First-principles data

SevenNet-l3i5 (machine-learned potential) predicts that ordered Cs0.5Rb1.5S (P-4m2, No. 115) (remark: without LO-TO splitting) has a highest phonon wavenumber at q = 0 (without LO–TO splitting) of 159 1/cm. PET-MAD-S 1.6 (machine-learned potential) gives AgHg2AlSe2S2 (Cm) a bulk modulus of 41 GPa. r2SCAN+SOC gives Hf5Zn (P-62m) a ΔE_f of 0.01 eV atom⁻¹. GGA-PBEsol predicts that BeAg2SiS4 (I-4) has a lowest zone-center optical phonon frequency (negative if imaginary) of 37.33 1/cm, an orientationally averaged electronic relative permittivity ε_r,∞ of 6.831, an average κ_L at room temperature of 1.541 W/(m K), a basal-plane (⊥ c) lattice thermal conductivity at room temperature of 1.663 W/(m K), a lattice thermal conductivity parallel to c (300 K) of 1.297 W/(m K) and an average lattice thermal conductivity of the isotopically pure crystal at room temperature of 1.548 W/(m K). WC gives ordered RbLiSe0.5Te0.5 (P4mm, No. 99) (keeping the K2Li2SeTe lattice) a computed minimum direct band gap of 2.565 eV. N12 predicts that aluminum nitride (R3m, No. 160) has an energy relative to wurtzite of 13.86 meV per atom. r²SCAN predicts that Ba3SnS4O (R3m, No. 160) has an average electron effective mass of 0.48 m_e. r²SCAN predicts that TiWCu (P4/nmm) (+2.4% biaxial strain in the (110) plane) has an electronic DOS in a window of about ±0.2 eV centered on the Fermi energy of 0.508 states/eV per atom, a polarization-averaged intraband plasma energy of 4.260 eV, a mean ρ_0 × λ over crystal directions of 12.63 10⁻¹⁶ Ω m², a total energy per atom referenced to zero strain of 16.68 meV per atom and a mean in-plane normal stress in the tension-positive convention of 7.299 GPa.